First-principles data

compound	space group	case	method	remark	result
Sm2CuAuPb2	P3m1	-	GGA-PBEsol	4f moments left out	net magnetic moment μ 0.00 μ_B/atom
Mg3PdPt4	Pbam	(041) surface	r²SCAN	-	electron work function 4.55 eV
TbNbC2	R-3m, no. 166	-	r²SCAN	4f moments left out	net magnetic moment μ 0.00 μ_B/atom
In3BrCl2	Cm, no. 8	-	HSE06	-	theoretical E_gap 2.22 eV